{"formula": "V₂N (vanadium nitride)", "sg": "P3̄1m, No. 162", "case": "Li diffusion via vacancies, replacing vanadium, with a vanadium-site vacancy as its partner", "xc": "PBEsol on r2SCAN geometries", "remark": "not checked against measurements; a structure wasn't relaxed in its final electronic state", "binding energy of the solute–vacancy pair (positive values mean binding) [eV]": 0.47}
{"formula": "MoC (molybdenum carbide)", "sg": "P6̄m2, No. 187", "case": "Fe diffusion via vacancies, Mo-site substitutional–vacancy pair, vacancy also on the Mo site", "xc": "DFT-r2SCAN", "remark": "not checked against measurements", "binding energy of the solute–vacancy pair (positive values mean binding) [eV]": 0.15}
{"formula": "RuSi", "sg": "Pm-3m", "case": "Li migration by the vacancy mechanism, on Si's site, paired with a vacancy of Si", "xc": "optB86b-vdW on r2SCAN geometries", "remark": "not checked against measurements; may not be converged with the cell's size", "binding energy of the solute–vacancy pair (positive values mean binding) [eV]": -0.32}
{"formula": "NbB₂ (niobium boride)", "sg": "P6/mmm, No. 191", "case": "Zr diffusion via vacancies, Nb-site substitutional–vacancy pair, vacancy also on the Nb site", "xc": "DFT-r2SCAN", "remark": "not checked against measurements; the ideal crystal is unstable in this method", "binding energy of the solute–vacancy pair (positive values mean binding) [eV]": 0.02}